WC gives a V_O^0 center (site 1 of 3) in Ti4CO5 in P-1 (30-atom host supercell) a density of electronic states g(E) within roughly 0.4 eV on either side of the Fermi level of 0.391 states/eV per atom.